Computed values

Formula & Space group & experimental value & Functional & Remark & Result \\
\hline
1T-titanium(IV) telluride & - & - & r2SCAN+rVV10 & metallic, and in good metals electrons carry most of the heat & r²SCAN Wiedemann-Franz electronic thermal conductivity κ$_{el}$ at 300 K 8.3 W/(m K); ratio of bulk modulus to shear modulus 1.51; longitudinal sound velocity 3.08 km/s; shear wave velocity 1.83 km/s; average sound velocity 2.02 km/s; characteristic Debye temperature Θ 200 K; minimum lattice thermal conductivity κ$_{min}$ 0.41 W/(m K) \\
NiPtGa & P6$_{3}$/mmc, hexagonal & - & DFT-r2SCAN & - & Ni-site V$_{zz}$ 0.96 ×10²¹ V/m²; Ni quadrupolar asymmetry parameter η$_{Q}$ 0.00; absolute value of the nuclear quadrupole coupling constant of nickel 3.76 MHz; Ni NQR frequency ν$_{NQR}$ (highest line) 1.88 MHz; Ga-site V$_{zz}$ 7.37 ×10²¹ V/m²; Ga quadrupolar asymmetry parameter η$_{Q}$ 0.00 \\
SeS$_{2}$ (selenium disulphide) & C2, monoclinic & - & r2SCAN+rVV10 & - & heat of formation 0.1 eV per atom \\
Cu3P & P63cm & formation enthalpy = -36.2 kcal/mol, or -0.392 eV/atom (298 K) & DFT-r2SCAN & - & heat of formation 0.0 eV per atom \\
MgVCl$_{4}$ & P2/m, monoclinic & - & DFT-HSE06 & - & calculated bandgap 4.6 eV \\
ScMg$_{3}$Pd$_{2}$ & Fd-3m, cubic & - & DFT-r2SCAN & - & volume-normalised absorption cross-section of a small spherical particle in water over 400–700 nm 18 μm²/μm³; volume-normalised absorption cross-section of a small spherical particle in water over 700–1350 nm 5.2 μm²/μm³ \\
Co$_{3}$In$_{2}$O$_{8}$ & C2/m, monoclinic & - & r2SCAN+U & - & bulk elastic modulus 200 GPa \\
Nd$_{3}$AlC & Pm-3m, cubic & - & DFT-r2SCAN & metallic, and in good metals electrons carry most of the heat & ratio of bulk modulus to shear modulus 1.39; longitudinal sound velocity 4.73 km/s; shear wave velocity 2.86 km/s; average sound velocity 3.16 km/s; characteristic Debye temperature Θ 316 K; minimum lattice thermal conductivity κ$_{min}$ 0.65 W/(m K) \\
Ti$_{6}$Al$_{2}$N & I4/mmm, tetragonal & - & DFT-r2SCAN & - & volume-normalised absorption cross-section of a small spherical particle in water over 400–700 nm 14 μm²/μm³; volume-normalised absorption cross-section of a small spherical particle in water over 700–1350 nm 5.8 μm²/μm³ \\
AuGeSe & Pca21 & - & DFT-r2SCAN & - & mean Bader effective charge Q$_{B}$ of Au -0.27 e; mean Bader effective charge Q$_{B}$ of Ge 0.69 e; mean Bader effective charge Q$_{B}$ of Se -0.42 e \\
HfZr$_{2}$Pd$_{2}$Cu$_{2}$As$_{4}$ & Pm, monoclinic & - & DFT-r2SCAN & - & average Bader volume per Hf atom 14.1 Å³; average Bader volume per Zr atom 14.3 Å³; average Bader volume per Pd atom 18.6 Å³; average Bader volume per Cu atom 13.3 Å³; average Bader volume per As atom 21.9 Å³ \\
Ba2AlSi & Amm2 & - & DFT-r2SCAN & - & plasma frequency ω$_{p}$ 1.66 eV; Fermi velocity v$_{F}$ (rms) 3.31 ×10⁵ m/s; bulk resistivity × electron mean free path 64.2 ×10⁻¹⁶ Ω m²; ω$_{p}$,min 0.70 eV; highest plasma frequency ω$_{p}$ in any direction 2.15 eV; electrical resistivity times electron mean free path (ρ·λ) for transport along the best axis 43.0 ×10⁻¹⁶ Ω m² \\
ThSiSe & I4/mmm, tetragonal & - & DFT-HSE06 & - & calculated bandgap 0.0 eV \\
Sc$_{5}$ZrCo$_{4}$ & P4/mmm, tetragonal & - & DFT-r2SCAN & - & plasma frequency ω$_{p}$ 2.71 eV; Fermi velocity v$_{F}$ (rms) 3.16 ×10⁵ m/s; bulk resistivity × electron mean free path 24.4 ×10⁻¹⁶ Ω m²; ω$_{p}$,min 0.79 eV; highest plasma frequency ω$_{p}$ in any direction 3.27 eV; electrical resistivity times electron mean free path (ρ·λ) for transport along the best axis 16.9 ×10⁻¹⁶ Ω m² \\
Sc$_{3}$Ni$_{8}$Ir & R3m, rhombohedral & - & DFT-r2SCAN & - & Sc 3d orbital occupancy per atom 1.9; barycentre of the filled part of the Sc 3d band referenced to the Fermi energy -2.41 eV; Ni 3d orbital occupancy per atom 8.8; barycentre of the filled part of the Ni 3d band referenced to the Fermi energy -2.06 eV; Ir 5d orbital occupancy per atom 8.1; barycentre of the filled part of the Ir 5d band referenced to the Fermi energy -2.57 eV \\
NaAlTe$_{2}$ & I4/mcm, tetragonal & - & r2SCAN+rVV10 & - & bandgap pressure coefficient α$_{P}$ -29.1 meV/GPa; calculated bandgap volume deformation potential α$_{V}$ 0.76 eV; calculated direct band gap deformation potential ∂E$_{g}$,dir/∂ln V 0.62 eV; modulus of hydrostatic compression 26.1 GPa \\